Calculated properties

crystal  symmetry  system  functional  remark  result
Y2BiNbO7  Imma  -  PBE  -  conduction-band effective mass 0.76 m0
Li3PS4 (lithium tetrathiophosphate)  I-42m, tetragonal  -  r²SCAN  -  lowest q = 0 optical phonon frequency ν_opt (minus sign if imaginary) 104.0 cm-1
Mo4SSe7  Pm, monoclinic  -2% axial strain in the [100] direction  rVV10  -  volume per atom 21 Å3/atom
calcium zinc oxide (CaZn3O4)  Pm, monoclinic  -  PBE  -  conduction-band effective mass 0.22 m0
nickel lead tin oxide (Ni2PbSnO7)  Ima2, orthorhombic  -  r²SCAN  -  largest on-site spin moment 1.080 Bohr magnetons
ScTiO3  R3m  -  MACE-MPA-0 (machine-learned potential)  without LO-TO splitting  highest phonon wavenumber at q = 0 (without LO–TO splitting) 575 cm-1
indium gallium aluminum nitride (In4GaAlN6)  Cm, monoclinic  +2% axial strain in the [001] direction  PBEsol  -  longest N–X distance (X = first-shell neighbor) 2.182 angstrom; mean transverse strain ε_trans -0.650 %
magnesium lead oxide (MgPbO2)  P4mm, tetragonal  -  MACE-MPA-0+D3(BJ) (machine-learned potential)  without LO-TO splitting  highest phonon wavenumber at q = 0 (without LO–TO splitting) 556 cm-1